Calculated properties

With r²SCAN, we obtain for MgSiN2 in P41212 a high-frequency dielectric constant of 4.02, a lowest optical phonon frequency ω_opt(Γ) of 130 cm^-1 and a highest Γ-point phonon frequency including LO–TO splitting of 1049 cm^-1.